DFT results

an extra Co atom in amorphous TeO2, charge 0, mean over cells | r²SCAN (remark: a learned potential made the glass) | Bader charge of Co at the start of migration 1.25 e | net spin moment at the initial site of the migration path 3 Bohr magnetons | nearest-neighbor distance of Co in the initial state of migration 1.90 Å | glass strain energy at the initial minimum of the migration path 4.12 eV
cubic Au in Fm-3m, no. 225, cobalt diffusion via vacancies, substitutional on the Au site, paired with V_Au | r²SCAN | Bader charge on Co at the saddle point 0.66 e | magnetic moment of Co at the transition state 2.10 Bohr magnetons | V_rel (saddle point) -7.7 Å^3 | minimum Co-Au distance at the transition state 2.58 Å
trigonal Ni2Al3 intermetallic in P-3m1, no. 164, cobalt diffusion via vacancies, substitutional on the Ni site, paired with V_Ni | r²SCAN | Bader charge on Co in the most stable configuration -3.26 e | magnetic moment of Co in the lowest-energy state 0 Bohr magnetons | defect-induced volume change upon relaxation, lowest-energy state -2.2 Å^3 | minimum Co-Al distance in the ground state 2.40 Å | minimum Co-Ni distance in the ground state 2.73 Å
bare Cu(110), Co atom (in C6H5CoO; bonded to 6 C, and to 4 Cu of the surface) of the adsorbed product of the step CoCp(CO)2 → Co(C5H5)(CO)* + CO*, coverage 0.93 per nm² | r2SCAN on r2SCAN+rVV10 geometries (remark: the product may have lower forms) | ground-state Bader charge of Co 0.41 e | Co Bader charge (core-hole state, incl. hole charge) 0.33 e | screening electrons gained by the adsorbate with the core hole (Bader count, which overstates charge transfer) 0.95
clean Co(0001), surface Co atom (bonded to 9 Co, and to Zn of the adsorbate; level with the adsorbate-free surface's top heavy atom; one of 3 alike) beside the adsorbed product of the step ZnEt* → Zn* + Et* (earlier: ZnEt2 dissociates at its bond to Et), adsorbed at a surface density of 1.19 × 10¹⁴ per cm² | r2SCAN on r2SCAN+rVV10 geometries (remark: the product may have lower forms) | ground-state Bader charge of Co -0.09 e | Co Bader charge (core-hole state, incl. hole charge) -0.17 e | local spin magnetic moment on Co in the ground state 1.77 Bohr magnetons | site-resolved Co spin moment after core-hole creation 0.45 Bohr magnetons
Co atom dissolved interstitially in amorphous SnO2, charge state +2, averaged over the lowest-energy site in each cell | r²SCAN (remark: a learned potential made the glass) | electrons lost by Co according to Bader charge analysis 1.39 e | net magnetic moment (spin) 3 Bohr magnetons
p(2×1)-O/Mo(110) (0.5 ML, threefold hollow), Co atom (in C12H10Co2O6; bonded to 6 C and Co) of reacted dicobalt hexacarbonyl tert-butylacetylene (rearranged), adsorbed at a surface density of 0.55 × 10¹⁴ per cm² | r2SCAN on r2SCAN+rVV10 geometries (remark: other products may be lower) | ground-state Bader charge of Co 0.61 e | Co Bader charge (core-hole state, incl. hole charge) 0.46 e | screening electrons gained by the adsorbate with the core hole (Bader count, which overstates charge transfer) 0.79
extra cobalt atom in phosphosilicate glass with a 1:8 P-to-Si ratio, charge state +1, averaged over the lowest-energy site in each cell | r²SCAN (remark: the glass is a bond-switching model) | electrons lost by Co according to Bader charge analysis 0.82 e | net magnetic moment (spin) 2 Bohr magnetons
cubic IrAl intermetallic in Pm-3m, no. 221, substitutional cobalt on the iridium site (CoIr) | r²SCAN | QTAIM atomic charge q(Co) -0.97 e | local magnetic moment on Co 1.43 Bohr magnetons | V_rel -2.9 Å^3 | d_min(Co-Al) 2.52 Å | d_min(Co-Ir) 3.01 Å
bare monoclinic HfO2(-111), Co atom (in C12H10Co2O6; bonded to 6 C and Co) of reacted dicobalt hexacarbonyl tert-butylacetylene (rearranged), coverage 0.76 per nm² | r2SCAN on r2SCAN+rVV10 geometries (remark: other products may be lower; less sure, as electrons probably drifted into a level that the hole pulls down) | Co Bader charge (core-hole state, incl. hole charge) 0.42 e | screening electrons gained by the adsorbate with the core hole (Bader count, which overstates charge transfer) 0.21
cubic titanium nitride (TiN) in Fm-3m, no. 225, Co_Ti at the (111) CTB with a cation twin plane | r²SCAN | net atomic charge of Co from Bader analysis, site nearest the fault plane 0.91 e | d_NN(Co), site closest to fault plane 2.195 Å | Bader charge of Co far from the fault 0.95 e | shortest interatomic distance to Co at a site far from the fault 2.151 Å | relaxation volume at a bulk-like site far from the fault plane -0.7 Å^3
orthorhombic titanium silicide (TiSi) in Pnma, no. 62, interstitial cobalt atom (Co_i) | r²SCAN | QTAIM atomic charge q(Co) -1.05 e | local magnetic moment on Co 0 Bohr magnetons | V_rel 13.3 Å^3 | d_min(Co-Ti) 2.24 Å | d_min(Co-Si) 2.30 Å
an extra Co atom in amorphous La2O3, charge 0, mean over cells' lowest sites | r²SCAN (remark: a learned potential made the glass; charge or spin leaves the guest in some cells) | electrons lost by Co according to Bader charge analysis 0.17 e | net magnetic moment (spin) 1.7 Bohr magnetons
an extra Co atom in amorphous Zn2SiO4, charge +3, mean over cells' lowest sites | r²SCAN (remark: a learned potential made the glass) | electrons lost by Co according to Bader charge analysis 1.64 e | net magnetic moment (spin) 4 Bohr magnetons
an extra Co atom in amorphous Hf2Si2O5N2, charge +2, mean over cells | r²SCAN (remark: a learned potential made the glass) | Bader charge of Co at the start of migration 1.30 e | net spin moment at the initial site of the migration path 3 Bohr magnetons | nearest-neighbor distance of Co in the initial state of migration 1.99 Å | glass strain energy at the initial minimum of the migration path 2.38 eV